Calculated properties

Formula	Symmetry	Case	Functional	Adsorption energy E_ads of H2O calculated with the HSE06 hybrid functional [eV]
AgMg2InS4	Pmn21	(110) surface, slab: large	the study of adsorption in HSE06 (starting from r²SCAN's structures)	-1.18